DFT results

We ran r2SCAN on intermetallic ScMg8 [I4/mmm, #139] and found that its resistivity times mean free path along worst axis is 17.1 ×10⁻¹⁶ Ω m².

We ran r2SCAN on the rhodium tin boride Rh3SnB [R-3m, #166] and found that its resistivity times mean free path along worst axis is 20.1 ×10⁻¹⁶ Ω m².

We ran r2SCAN on La2SbS5 [Pbam] and found that its resistivity times mean free path along worst axis is 152 ×10⁻¹⁶ Ω m².

We ran r2SCAN on the iron platinum oxide Fe2PtO [C2, #5] and found that its resistivity times mean free path along worst axis is 44.0 ×10⁻¹⁶ Ω m² and its spin polarisation of current is 41 %.

We ran r2SCAN on intermetallic Ca2Ir2GaSn3 [Cm, #8] and found that its resistivity times mean free path along worst axis is 22.8 ×10⁻¹⁶ Ω m².

When intermetallic Zn6Ga2Al [P-1, #2] is calculated with r2SCAN, the resistivity times mean free path along worst axis is 9.66 ×10⁻¹⁶ Ω m².

We ran r2SCAN on Mg2NiIn [P63/mmc] and found that its resistivity times mean free path along worst axis is 22.2 ×10⁻¹⁶ Ω m².

We ran r2SCAN on intermetallic Ba3PtIn3 [C2/m, #12] and found that its resistivity times mean free path along worst axis is 69.7 ×10⁻¹⁶ Ω m².

When intermetallic La2MnAl3 [P6_3/mmc, #194] is calculated with r2SCAN, the resistivity times mean free path along worst axis is 36.6 ×10⁻¹⁶ Ω m².

When LaMn2GeC [Cmcm, #63] is calculated with r2SCAN, the resistivity times mean free path along worst axis is 177 ×10⁻¹⁶ Ω m².

When ScGeSi [Cmcm] is calculated with r2SCAN, the resistivity times mean free path along worst axis is 18.6 ×10⁻¹⁶ Ω m².

When the zirconium chromium cobalt carbide Zr2Cr4Co3C3 [C2/c, #15] is calculated with r2SCAN, the resistivity times mean free path along worst axis is 43.3 ×10⁻¹⁶ Ω m² and the spin polarisation of current is -13 %.